Computed values

Within rev-vdW-DF2, PbGe3SSeTe2 (Pmm2) (remark: doubtful: it includes the strain energy of another functional's geometry) is found to have an E_mix (ref. Pb₄SSeTe₂ and Ge₄SSeTe₂, both Pmm2) of 6.661 meV atom⁻¹.